| compound | symmetry | case | functional | remark | result |
|---|---|---|---|---|---|
| CrAsS4 | C2/m | - | SevenNet-0 (machine-learned potential) | doubtful: it includes the strain energy of another functional's geometry | E_form -0.3 eV atom⁻¹ |
| TaW4Mo | P-3m1 | neutral Ta-on-W antisite (next to 3 Mo and 5 W), 36-atom cell | OFR2 | - | average DOS within approximately ±0.4 eV of the Fermi level 0.434 states/eV per atom |
| ordered Ta₀.₅Nb₀.₅Co(010) slab | No. 11 | 7.8 Å thick layer | DFT (PBEsol) | - | work function 4.5 eV |
| CaCo₂Sb₂(101) slab | No. 139 | 11.8 Å thick layer | hybrid DFT (HSE06) | - | work function 5.1 eV |
| BaSrBiF2 | I4mm | (100) surface, 8.2 Å film | HSE12s | doubtful | average DOS within approximately ±0.2 eV of the Fermi level 0.249 states/eV per atom |
| KS | No. 189 | P at the S position (site 1 of 2), 1 in every 18 substituted | DFT (r2SCAN) | - | theoretical max. energy gap near EF 0.955 eV; theoretical ε(lowest unoccupied) − ε(highest occupied) 0.000 eV |
| Pd₃PtGe₂ | No. 15 | - | mBEEF | doubtful: it includes the strain energy of another functional's geometry | E_form -0.6 eV atom⁻¹ |
| NpTe | Fm-3m | I substituting for Te, 1 in 16 | DFT-LDA | doubtful: it includes the strain energy of another functional's geometry | substitutional energy 0.4 eV |